Relaxed structures from a DFT study of Sc on B's site at the coherent twin boundary on (111) in BAs (F-43m); a rotation twin

They can include metastable forms, forms that only their symmetry keeps from distorting, and reference structures, such as a clean host or a free molecule. Many lattices were held, and may come from another functional. Learned potentials proposed many of the starting structures, and made any amorphous part.

A periodic cell with the fault and a point defect at one site (144 As, 143 B and 1 Sc atoms), relaxed in r2SCAN:
288
Lattice="10.1538 -5.8623 0 0 11.7246 0 0 0 33.2042" pbc="T T T"
B 6.783 -0.008 -0.001
B 3.385 5.878 -0.001
B 10.141 5.855 -0.001
Sc 3.385 1.954 1.709
As 8.393 -2.92 2.065
As 3.385 -0.405 2.068
As 6.771 -0.002 2.069
As 10.11 0.054 2.065
As 8.531 2.942 2.064
As 1.342 3.133 2.068
As 5.429 3.134 2.067
As 3.385 5.864 2.069
As 6.814 5.916 2.065
As 10.152 5.861 2.069
As 1.668 8.728 2.065
As 5.102 8.728 2.064
B 6.77 -3.908 2.759
B 10.025 -3.91 2.773
B 5.143 -1.088 2.773
B 8.455 -0.973 2.756
B 6.899 1.953 2.773
B 8.469 4.889 2.756
B 1.629 4.997 2.773
B 5.141 4.997 2.773
B 0.001 7.816 2.759
B 3.385 7.809 2.756
B 1.627 10.637 2.773
As 3.384 1.954 4.636
As 6.769 -3.908 4.832
As 10.144 -3.91 4.834
As 5.084 -0.985 4.834
As 8.458 -0.975 4.83
As 6.779 1.952 4.834
As 1.689 4.895 4.834
As 5.081 4.895 4.834
As 8.465 4.887 4.83
As 0 7.816 4.832
As 3.385 7.812 4.83
As 1.686 10.739 4.834
B 6.772 -1.957 5.524
B 10.15 -1.952 5.514
B 1.72 0.993 5.469
B 5.05 0.993 5.469
B 8.466 0.977 5.524
B 3.385 3.876 5.469
B 6.774 3.911 5.514
B 10.152 3.905 5.524
B 1.691 6.843 5.524
B 5.079 6.843 5.524
B 8.458 6.839 5.524
B 3.385 9.766 5.514
As 3.384 -1.954 7.584
As 6.771 -1.955 7.59
As 1.697 0.979 7.553
As 5.072 0.979 7.553
As 8.462 0.975 7.59
As 0 3.908 7.584
As 3.384 3.902 7.553
As 6.768 3.907 7.584
As 10.152 3.907 7.59
As 1.693 6.841 7.59
As 5.076 6.841 7.59
As 8.46 6.837 7.59
B 5.077 -2.93 8.278
B 8.463 -2.932 8.279
B 0.006 0.003 8.269
B 3.384 0.005 8.261
B 6.763 0.003 8.269
B 1.696 2.928 8.261
B 5.073 2.928 8.261
B 8.46 2.931 8.278
B 0.001 5.861 8.279
B 3.385 5.855 8.269
B 6.768 5.861 8.279
B 1.693 8.794 8.278
As 5.076 -2.931 10.37
As 8.462 -2.931 10.37
As 0.003 0.001 10.364
As 3.384 0.002 10.358
As 6.766 0.001 10.364
As 1.694 2.93 10.358
As 5.075 2.93 10.358
As 8.461 2.931 10.37
As 0 5.861 10.37
As 3.384 5.859 10.364
As 6.769 5.861 10.37
As 1.693 8.794 10.37
B 8.462 -4.886 11.063
B 3.384 -1.952 11.062
B 6.769 -1.953 11.063
B 1.694 0.978 11.059
B 5.075 0.978 11.059
B 8.46 0.976 11.063
B 0.002 3.906 11.062
B 3.384 3.906 11.059
B 6.766 3.906 11.062
B 1.693 6.838 11.063
B 5.075 6.838 11.063
B 0 9.772 11.063
As 8.462 -4.886 13.131
As 3.384 -1.953 13.131
As 6.769 -1.954 13.131
As 1.693 0.977 13.129
As 5.076 0.977 13.129
As 8.461 0.976 13.131
As 0.001 3.907 13.13
As 3.384 3.907 13.129
As 6.767 3.907 13.13
As 1.693 6.839 13.131
As 5.076 6.839 13.131
As 0 9.771 13.131
B 6.769 -3.909 13.821
B 1.692 -0.976 13.821
B 5.077 -0.977 13.821
B 8.462 -0.978 13.821
B 0 1.953 13.821
B 3.384 1.954 13.821
B 6.768 1.953 13.821
B 1.693 4.884 13.821
B 5.076 4.884 13.821
B 8.46 4.884 13.821
B -0.001 7.816 13.821
B 3.384 7.817 13.821
As 6.769 -3.908 15.893
As 1.692 -0.977 15.893
As 5.077 -0.977 15.893
As 8.462 -0.978 15.893
As 0 1.954 15.893
As 3.384 1.954 15.893
As 6.768 1.954 15.893
As 1.692 4.885 15.893
As 5.076 4.885 15.893
As 8.461 4.885 15.893
As 0 7.816 15.893
As 3.384 7.817 15.893
B 5.076 -2.931 16.584
B 8.461 -2.932 16.584
B -0.001 -0.001 16.584
B 3.384 0 16.584
B 6.769 -0.001 16.584
B 1.692 2.931 16.584
B 5.076 2.931 16.584
B 8.461 2.931 16.584
B 0 5.862 16.584
B 3.384 5.862 16.584
B 6.768 5.862 16.584
B 1.692 8.793 16.584
As 5.077 -2.931 18.656
As 8.461 -2.932 18.656
As -0.001 0 18.656
As 3.384 0 18.656
As 6.769 0 18.656
As 1.692 2.931 18.656
As 5.076 2.931 18.656
As 8.461 2.931 18.656
As 0 5.862 18.656
As 3.384 5.862 18.656
As 6.769 5.862 18.656
As 1.692 8.793 18.656
B 8.461 -4.886 19.347
B 3.384 -1.954 19.347
B 6.769 -1.955 19.348
B 1.692 0.977 19.347
B 5.076 0.977 19.347
B 8.461 0.977 19.348
B -0.001 3.908 19.347
B 3.384 3.908 19.347
B 6.769 3.908 19.347
B 1.692 6.839 19.348
B 5.076 6.839 19.348
B -0.001 9.77 19.347
As 8.461 -4.885 21.42
As 3.384 -1.954 21.419
As 6.769 -1.954 21.42
As 1.692 0.977 21.419
As 5.077 0.977 21.419
As 8.461 0.977 21.42
As 0 3.908 21.419
As 3.384 3.908 21.419
As 6.769 3.908 21.419
As 1.692 6.839 21.42
As 5.077 6.839 21.42
As 0 9.77 21.42
B 6.769 -3.909 22.111
B 1.692 -0.977 22.11
B 5.076 -0.977 22.11
B 8.461 -0.977 22.111
B 0 1.954 22.11
B 3.384 1.954 22.11
B 6.768 1.954 22.11
B 1.692 4.885 22.11
B 5.077 4.885 22.11
B 8.461 4.885 22.111
B 0 7.816 22.111
B 3.384 7.816 22.111
As 6.769 -3.908 24.182
As 1.693 -0.977 24.181
As 5.076 -0.977 24.181
As 8.461 -0.977 24.182
As 0 1.955 24.181
As 3.385 1.954 24.181
As 6.769 1.955 24.181
As 1.692 4.884 24.181
As 5.077 4.884 24.181
As 8.462 4.885 24.182
As 0 7.816 24.182
As 3.385 7.816 24.182
B 5.077 -2.931 24.874
B 8.462 -2.932 24.874
B 0.001 0.001 24.871
B 3.384 0.001 24.874
B 6.767 0.001 24.871
B 1.693 2.93 24.874
B 5.076 2.93 24.874
B 8.461 2.931 24.874
B 0 5.862 24.874
B 3.384 5.86 24.871
B 6.768 5.862 24.874
B 1.692 8.794 24.874
As 5.077 -2.931 26.968
As 8.462 -2.931 26.968
As 0.003 0.002 26.962
As 3.385 0.001 26.969
As 6.766 0.001 26.962
As 1.693 2.93 26.969
As 5.076 2.93 26.969
As 8.461 2.931 26.968
As 0 5.862 26.968
As 3.385 5.859 26.962
As 6.769 5.862 26.968
As 1.693 8.794 26.968
B 6.769 -3.908 27.664
B 1.693 -0.974 27.665
B 5.077 -0.974 27.665
B 8.457 -0.974 27.656
B 0.003 1.953 27.665
B 3.385 1.954 27.669
B 6.767 1.953 27.665
B 1.695 4.883 27.665
B 5.075 4.883 27.665
B 8.467 4.888 27.656
B 0 7.816 27.664
B 3.385 7.81 27.656
As 6.769 -3.908 29.732
As 1.695 -0.979 29.736
As 5.075 -0.979 29.735
As 8.452 -0.971 29.72
As 0 1.957 29.736
As 3.385 1.954 29.743
As 6.77 1.957 29.735
As 1.69 4.884 29.736
As 5.08 4.884 29.735
As 8.472 4.891 29.72
As 0 7.816 29.732
As 3.385 7.805 29.72
B 8.464 -4.884 30.422
B 6.767 -1.953 30.422
B 10.138 -1.945 30.406
B 1.698 0.98 30.435
B 5.072 0.98 30.435
B 8.459 0.979 30.422
B 3.385 3.902 30.436
B 6.786 3.918 30.405
B 1.693 6.836 30.422
B 5.078 6.836 30.422
B 0.003 9.772 30.422
B 3.385 9.752 30.405
As 8.462 -4.881 32.495
As 6.765 -1.957 32.495
As 10.122 -1.936 32.467
As 1.676 0.967 32.524
As 5.094 0.967 32.524
As 8.462 0.982 32.495
As 3.385 3.927 32.524
As 6.802 3.927 32.467
As 1.689 6.836 32.495
As 5.082 6.836 32.495
As 3.385 9.733 32.467
As 0.005 9.768 32.494
B 8.45 -2.93 33.191
B 3.385 -0.084 33.192
B 10.147 0.01 33.191
B 8.474 2.933 33.191
B 1.62 2.973 33.193
B 5.15 2.973 33.192
B 6.778 5.872 33.191
B 1.688 8.782 33.191
B 5.082 8.782 33.191

A periodic cell with the fault and a point defect at one site (144 As, 143 B and 1 Sc atoms), relaxed in r2SCAN:
288
Lattice="10.1538 -5.8623 0 0 11.7246 0 0 0 33.2042" pbc="T T T"
B 1.733 2.908 0.015
As 3.269 -0.336 1.841
As 5.31 3.2 1.841
As 6.763 0.004 2.019
As 8.51 2.926 2.039
As 3.383 5.865 2.046
As 6.814 5.919 2.047
As 10.151 5.863 2.046
As 1.665 8.726 2.047
As 5.106 8.754 2.039
As 8.502 -2.924 2.054
As 1.853 2.839 2.113
As 0.014 5.824 2.053
B 6.817 -3.885 2.739
B 5.053 -1.039 2.698
B 8.463 -0.978 2.743
B 0.058 1.963 2.745
B 6.811 2.006 2.698
B 1.714 4.832 2.745
B 8.467 4.887 2.74
B 5.124 5.004 2.737
B 0.004 7.763 2.739
B 3.386 7.811 2.74
B 1.614 10.648 2.737
Sc 4.221 1.472 3.092
As 6.751 -3.89 4.818
As 10.128 -3.899 4.828
As 5.029 -0.969 4.82
As 8.442 -0.966 4.816
As 6.738 1.991 4.82
As 10.129 1.961 4.818
As 1.671 4.904 4.828
As 5.059 4.907 4.824
As 8.445 4.903 4.818
As 3.361 7.822 4.818
As 1.664 10.752 4.824
As 3.241 2.037 5.206
B 8.437 -4.868 5.521
B 6.749 -1.931 5.51
B 10.135 -1.943 5.52
B 8.432 0.983 5.51
B 6.748 3.939 5.519
B 10.127 3.916 5.519
B 1.665 6.853 5.521
B 5.057 6.859 5.519
B 3.348 9.774 5.519
B 1.59 0.954 5.622
B 5.031 1.004 5.591
B 3.353 4.009 5.622
As 6.745 -1.937 7.59
As 10.13 -1.941 7.593
As 5.066 0.983 7.634
As 8.434 0.989 7.59
As 6.747 3.924 7.595
As 10.126 3.918 7.597
As 8.434 6.85 7.598
As 1.669 6.857 7.597
As 5.054 6.858 7.597
As 3.359 9.781 7.595
As 1.623 0.963 7.662
As 3.362 3.975 7.662
B 5.056 -2.915 8.284
B 8.437 -2.919 8.282
B 3.354 0.006 8.298
B 6.756 0.007 8.307
B 10.131 0.014 8.282
B 1.664 2.947 8.301
B 8.437 2.94 8.284
B 5.056 2.955 8.298
B 3.361 5.911 8.332
B 6.743 5.879 8.288
B 10.1 5.858 8.332
B 1.664 8.807 8.288
As 5.06 -2.918 10.38
As 8.442 -2.922 10.379
As 3.365 0.007 10.389
As 6.757 0.006 10.392
As 10.136 0.011 10.379
As 1.67 2.943 10.391
As 5.06 2.943 10.389
As 8.441 2.938 10.38
As 3.365 5.891 10.407
As 6.746 5.873 10.383
As 10.119 5.864 10.406
As 1.671 8.807 10.383
B 6.753 -1.947 11.079
B 10.132 -1.943 11.077
B 1.669 0.984 11.08
B 5.06 0.985 11.079
B 8.446 0.986 11.079
B 3.366 3.924 11.08
B 6.752 3.919 11.078
B 10.131 3.911 11.086
B 1.668 6.856 11.085
B 5.062 6.856 11.086
B 8.434 6.85 11.085
B 3.366 9.779 11.078
As 6.755 -1.948 13.145
As 10.137 -1.946 13.143
As 1.677 0.984 13.145
As 5.063 0.984 13.144
As 8.448 0.985 13.145
As 3.37 3.917 13.146
As 6.756 3.916 13.144
As 10.138 3.912 13.149
As 1.674 6.849 13.149
As 8.443 6.849 13.149
As 5.065 6.85 13.149
As 3.37 9.777 13.144
B 6.755 -3.9 13.839
B 10.139 -3.901 13.831
B 5.063 -0.971 13.831
B 8.447 -0.97 13.832
B 3.37 1.961 13.832
B 6.756 1.961 13.831
B 10.138 1.96 13.839
B 1.677 4.893 13.832
B 5.064 4.893 13.832
B 8.447 4.892 13.833
B 3.37 7.824 13.833
B 1.678 10.753 13.832
As 6.759 -3.903 15.905
As 10.144 -3.903 15.9
As 5.067 -0.973 15.9
As 8.452 -0.973 15.901
As 3.375 1.958 15.901
As 6.76 1.959 15.9
As 10.143 1.958 15.905
As 1.682 4.89 15.901
As 5.068 4.89 15.901
As 8.452 4.89 15.902
As 3.375 7.821 15.902
As 1.683 10.752 15.901
B 8.453 -2.927 16.59
B 3.376 0.004 16.588
B 6.76 0.004 16.588
B 10.145 0.003 16.59
B 1.683 2.935 16.588
B 5.068 2.935 16.588
B 8.452 2.935 16.59
B 3.376 5.866 16.588
B 6.76 5.866 16.59
B 10.145 5.866 16.588
B 1.683 8.797 16.59
B 5.067 8.798 16.59
As 10.15 -5.861 18.657
As 5.072 -2.929 18.658
As 8.457 -2.93 18.658
As 3.381 0.002 18.657
As 6.765 0.002 18.657
As 10.149 0.001 18.658
As 1.688 2.933 18.657
As 5.072 2.933 18.657
As 8.457 2.933 18.658
As 3.38 5.864 18.657
As 6.765 5.864 18.658
As 1.688 8.795 18.658
B 3.381 -1.953 19.346
B 6.766 -1.953 19.345
B 10.15 -1.953 19.345
B 1.689 0.978 19.345
B 5.073 0.978 19.345
B 8.458 0.978 19.345
B 3.381 3.909 19.345
B 6.765 3.909 19.346
B 10.15 3.909 19.345
B 1.689 6.84 19.345
B 5.073 6.841 19.346
B 8.458 6.84 19.345
As 8.462 -4.886 21.414
As 3.386 -1.954 21.414
As 6.77 -1.954 21.414
As 1.693 0.976 21.414
As 5.078 0.976 21.414
As 8.462 0.976 21.414
As 0 3.908 21.413
As 3.385 3.908 21.414
As 6.77 3.907 21.414
As 1.693 6.839 21.414
As 5.077 6.838 21.414
As 0.001 9.77 21.414
B 6.771 -3.909 22.101
B 1.694 -0.978 22.101
B 5.079 -0.978 22.102
B 8.463 -0.979 22.102
B 0.001 1.954 22.101
B 3.386 1.953 22.102
B 6.771 1.952 22.102
B 1.693 4.884 22.101
B 5.078 4.883 22.101
B 8.463 4.884 22.101
B 0.001 7.815 22.101
B 3.386 7.815 22.101
As 6.775 -3.911 24.168
As 1.7 -0.98 24.168
As 5.083 -0.98 24.17
As 8.468 -0.981 24.169
As 0.006 1.953 24.167
As 3.39 1.951 24.169
As 6.775 1.951 24.17
As 1.697 4.881 24.167
As 5.084 4.881 24.168
As 8.468 4.883 24.168
As 0.006 7.813 24.168
As 3.39 7.813 24.168
B 5.084 -2.936 24.858
B 8.468 -2.935 24.86
B 0.009 -0.001 24.853
B 3.392 -0.003 24.859
B 6.777 -0.004 24.858
B 1.699 2.928 24.858
B 5.083 2.927 24.859
B 8.469 2.928 24.858
B 0.006 5.859 24.859
B 3.39 5.855 24.853
B 6.776 5.86 24.857
B 1.698 8.789 24.857
As 0.016 -0.002 26.939
As 6.783 -0.007 26.949
As 1.702 2.926 26.949
As 8.475 2.927 26.948
As 3.395 5.85 26.939
As 6.782 5.858 26.947
As 1.703 8.785 26.947
As 5.088 8.784 26.948
As 8.472 -2.936 26.951
As 3.397 -0.006 26.95
As 5.089 2.924 26.95
As 0.01 5.856 26.95
B 6.781 -3.914 27.645
B 1.704 -0.984 27.639
B 5.091 -0.985 27.64
B 8.475 -0.984 27.649
B 0.011 1.949 27.642
B 3.396 1.948 27.644
B 6.784 1.946 27.64
B 1.703 4.879 27.642
B 5.089 4.88 27.639
B 8.484 4.886 27.629
B 0.012 7.81 27.645
B 3.396 7.798 27.629
As 6.785 -3.916 29.713
As 5.094 -0.991 29.705
As 8.481 -0.988 29.719
As 0.015 1.949 29.709
As 3.397 1.948 29.712
As 6.79 1.947 29.705
As 1.705 4.876 29.709
As 5.097 4.878 29.703
As 8.494 4.888 29.687
As 0.015 7.808 29.713
As 3.399 7.787 29.687
As 1.709 10.735 29.703
B 8.481 -4.889 30.4
B 6.787 -1.963 30.404
B 1.703 0.968 30.397
B 5.093 0.968 30.392
B 8.479 0.967 30.404
B 0.021 3.897 30.414
B 3.399 3.905 30.397
B 6.814 3.916 30.354
B 1.706 6.826 30.4
B 5.093 6.828 30.398
B 3.401 9.729 30.354
B 0.019 9.763 30.398
As 6.828 3.924 32.403
As 3.401 9.712 32.403
As 8.482 -4.885 32.476
As 6.791 -1.965 32.478
As 1.701 0.969 32.466
As 5.089 0.97 32.461
As 8.482 0.965 32.478
As 0.039 3.886 32.495
As 3.397 3.905 32.466
As 1.703 6.822 32.476
As 5.094 6.827 32.473
As 0.02 9.762 32.473
B 3.383 -0.076 33.046
B 5.142 2.97 33.046
B 8.489 -2.933 33.179
B 6.778 -0.005 33.152
B 8.484 2.923 33.159
B 0.016 5.841 33.179
B 3.4 5.856 33.171
B 6.793 5.864 33.163
B 1.703 8.773 33.163
B 5.096 8.779 33.159
B 0.013 11.715 33.171

A periodic cell with the fault and a point defect at one site (144 As, 143 B and 1 Sc atoms), relaxed in r2SCAN:
288
Lattice="10.1538 -5.8623 0 0 11.7246 0 0 0 33.2042" pbc="T T T"
As 3.383 -0.323 1.912
As 1.416 3.092 1.916
As 5.349 3.091 1.916
As 8.411 -2.923 2.049
As 6.768 0 2.043
As 10.121 0.039 2.049
As 8.507 2.939 2.049
As 3.382 5.865 2.043
As 6.797 5.901 2.049
As 10.151 5.863 2.043
As 1.672 8.749 2.049
As 5.093 8.748 2.049
B 6.768 -3.908 2.745
B 10.075 -3.902 2.739
B 5.11 -1.047 2.739
B 8.454 -0.973 2.743
B 6.845 1.961 2.739
B 10.151 1.955 2.745
B 8.465 4.889 2.743
B 1.647 4.952 2.739
B 5.118 4.951 2.739
B 3.383 7.812 2.743
B 1.655 10.678 2.739
Sc 3.382 1.948 2.801
As 6.768 -3.907 4.825
As 10.147 -3.902 4.827
As 5.073 -0.983 4.827
As 8.455 -0.973 4.821
As 6.773 1.96 4.827
As 10.152 1.955 4.825
As 1.684 4.889 4.827
As 5.082 4.889 4.828
As 8.464 4.889 4.821
As 3.383 7.813 4.821
As 1.692 10.742 4.827
As 3.383 1.957 5.231
B 8.459 -4.884 5.521
B 6.768 -1.953 5.521
B 10.147 -1.95 5.52
B 8.461 0.979 5.521
B 6.772 3.913 5.52
B 10.152 3.909 5.521
B 1.69 6.842 5.521
B 5.076 6.842 5.521
B 3.383 9.766 5.519
B 1.644 0.952 5.6
B 5.123 0.951 5.6
B 3.383 3.965 5.601
As 6.771 -1.954 7.598
As 10.15 -1.952 7.595
As 1.651 0.956 7.649
As 5.114 0.956 7.649
As 8.463 0.975 7.598
As 6.769 3.911 7.595
As 10.148 3.908 7.598
As 3.383 3.955 7.65
As 1.692 6.845 7.598
As 5.074 6.845 7.598
As 8.457 6.838 7.598
As 3.383 9.77 7.595
B 5.078 -2.927 8.287
B 8.46 -2.934 8.287
B 3.383 -0.004 8.296
B 6.793 -0.013 8.326
B 1.685 2.936 8.296
B 5.08 2.936 8.296
B 8.459 2.929 8.287
B 10.127 5.849 8.326
B 0.002 5.866 8.287
B 3.383 5.893 8.326
B 6.764 5.866 8.287
B 1.687 8.797 8.287
As 5.077 -2.928 10.382
As 8.46 -2.932 10.382
As 3.382 -0.001 10.388
As 6.78 -0.006 10.403
As 1.688 2.934 10.388
As 5.077 2.934 10.388
As 8.459 2.93 10.382
As 0.001 5.865 10.382
As 3.383 5.879 10.403
As 6.764 5.865 10.382
As 10.139 5.856 10.403
As 1.688 8.797 10.382
B 6.77 -1.958 11.085
B 10.15 -1.952 11.078
B 1.687 0.976 11.079
B 5.078 0.976 11.079
B 8.466 0.979 11.085
B 3.382 3.914 11.079
B 6.768 3.911 11.078
B 10.149 3.904 11.085
B 1.687 6.846 11.085
B 5.078 6.846 11.085
B 8.453 6.841 11.085
B 3.382 9.77 11.078
As 8.456 -4.883 13.148
As 3.382 -1.954 13.144
As 6.768 -1.956 13.149
As 10.151 -1.952 13.144
As 1.69 0.978 13.144
As 5.075 0.978 13.144
As 8.463 0.979 13.149
As 3.383 3.91 13.144
As 6.768 3.91 13.144
As 10.151 3.906 13.148
As 1.688 6.843 13.149
As 5.077 6.843 13.149
B 6.767 -3.907 13.84
B 10.151 -3.907 13.832
B 1.69 -0.977 13.832
B 5.075 -0.977 13.832
B 8.459 -0.976 13.833
B 3.382 1.955 13.831
B 6.768 1.956 13.832
B 10.152 1.955 13.84
B 1.689 4.887 13.832
B 5.075 4.887 13.832
B 8.459 4.886 13.833
B 3.382 7.818 13.833
As 6.767 -3.907 15.905
As 10.152 -3.907 15.9
As 1.691 -0.976 15.9
As 5.075 -0.976 15.9
As 8.46 -0.976 15.901
As 3.383 1.955 15.9
As 6.768 1.955 15.9
As 10.152 1.955 15.905
As 1.69 4.886 15.9
As 5.075 4.886 15.9
As 8.46 4.886 15.901
As 3.383 7.818 15.901
B 10.152 -5.861 16.588
B 5.075 -2.93 16.59
B 8.46 -2.93 16.59
B 3.383 0.001 16.588
B 6.767 0.001 16.588
B 10.152 0 16.59
B 1.691 2.932 16.588
B 5.075 2.932 16.588
B 8.459 2.932 16.59
B 3.383 5.863 16.588
B 6.767 5.863 16.59
B 1.691 8.795 16.59
As 10.152 -5.861 18.657
As 5.075 -2.93 18.658
As 8.46 -2.93 18.658
As 3.383 0.001 18.656
As 6.767 0.001 18.657
As 10.152 0.001 18.658
As 1.69 2.932 18.656
As 5.075 2.932 18.656
As 8.459 2.932 18.658
As 3.382 5.863 18.657
As 6.767 5.863 18.658
As 1.691 8.795 18.658
B 8.459 -4.885 19.345
B 3.382 -1.953 19.345
B 6.767 -1.953 19.345
B 10.152 -1.953 19.345
B 1.69 0.978 19.345
B 5.074 0.978 19.345
B 8.459 0.978 19.345
B 3.382 3.909 19.345
B 6.767 3.909 19.345
B 10.152 3.909 19.345
B 1.69 6.84 19.345
B 5.074 6.84 19.345
As 8.46 -4.884 21.413
As 3.383 -1.953 21.412
As 6.767 -1.953 21.413
As 10.152 -1.953 21.412
As 1.69 0.978 21.413
As 5.075 0.978 21.413
As 8.459 0.978 21.413
As 3.382 3.909 21.413
As 6.767 3.909 21.412
As 10.152 3.909 21.413
As 1.69 6.84 21.413
As 5.075 6.84 21.413
B 6.767 -3.908 22.1
B 10.152 -3.907 22.1
B 1.691 -0.977 22.1
B 5.074 -0.977 22.1
B 8.459 -0.976 22.1
B 3.382 1.955 22.101
B 6.767 1.955 22.1
B 10.152 1.955 22.1
B 1.69 4.885 22.1
B 5.075 4.885 22.1
B 8.459 4.886 22.1
B 3.382 7.817 22.1
As 6.767 -3.908 24.167
As 10.152 -3.907 24.167
As 1.691 -0.977 24.167
As 5.074 -0.977 24.167
As 8.459 -0.976 24.167
As 3.383 1.955 24.169
As 6.767 1.956 24.167
As 10.152 1.955 24.167
As 1.69 4.885 24.167
As 5.076 4.885 24.167
As 8.46 4.886 24.167
As 3.383 7.817 24.167
B 5.075 -2.931 24.857
B 8.459 -2.931 24.857
B 0 0.002 24.853
B 3.383 0 24.858
B 6.765 0.001 24.853
B 10.151 0.001 24.857
B 1.69 2.932 24.858
B 5.075 2.932 24.858
B 8.46 2.932 24.857
B 3.382 5.861 24.853
B 6.767 5.863 24.857
B 1.69 8.793 24.857
As 8.458 -2.929 26.947
As 0.001 0.003 26.94
As 3.382 0 26.949
As 6.763 0.003 26.94
As 10.15 0.001 26.947
As 1.69 2.932 26.949
As 5.075 2.932 26.949
As 8.461 2.933 26.947
As 3.382 5.859 26.94
As 6.769 5.864 26.947
As 1.69 8.792 26.947
As 5.075 8.792 26.947
B 6.767 -3.908 27.644
B 10.151 -3.908 27.639
B 5.076 -0.977 27.639
B 8.451 -0.972 27.632
B 3.383 1.955 27.646
B 6.768 1.954 27.639
B 10.152 1.955 27.644
B 1.69 4.887 27.639
B 5.075 4.887 27.639
B 8.467 4.891 27.632
B 3.382 7.808 27.632
B 1.689 10.748 27.639
As 6.767 -3.908 29.712
As 10.149 -3.905 29.704
As 5.074 -0.981 29.704
As 8.446 -0.969 29.693
As 3.382 1.955 29.715
As 6.77 1.958 29.704
As 10.152 1.955 29.712
As 1.686 4.887 29.704
As 5.079 4.887 29.704
As 8.473 4.894 29.692
As 3.382 7.801 29.692
As 1.691 10.744 29.704
B 8.462 -4.882 30.399
B 6.764 -1.953 30.399
B 10.13 -1.941 30.366
B 1.687 0.976 30.398
B 5.078 0.976 30.398
B 8.457 0.98 30.399
B 3.382 3.913 30.398
B 6.789 3.922 30.366
B 1.689 6.837 30.399
B 5.076 6.837 30.399
B 3.383 9.745 30.365
B 0.001 9.772 30.399
As 10.121 -1.936 32.42
As 6.797 3.927 32.42
As 3.382 9.735 32.419
As 8.461 -4.881 32.475
As 6.763 -1.954 32.475
As 1.683 0.974 32.469
As 5.081 0.974 32.469
As 8.457 0.982 32.475
As 3.382 3.917 32.469
As 1.687 6.837 32.475
As 5.077 6.837 32.475
As 0.002 9.771 32.475
B 3.382 -0.053 33.091
B 1.644 2.959 33.092
B 5.121 2.959 33.092
B 8.453 -2.927 33.167
B 6.769 0 33.17
B 10.146 0.004 33.167
B 8.465 2.935 33.167
B 3.383 5.866 33.17
B 6.773 5.867 33.167
B 10.15 5.862 33.17
B 1.69 8.787 33.167
B 5.075 8.787 33.167
